Task: estimate the SCAN result for YAl3B2N6 [P3m1, No. 156] (at 10 GPa).
Answer: hole mass (harmonic mean over directions) 0.774 m_e

Q: What does r²SCAN give for Ti4AsSb2Bi [P2/m, No. 10] (remark: doubtful: it includes the strain energy of another functional's geometry)?
A: The energy of formation is -0.5 eV per atom.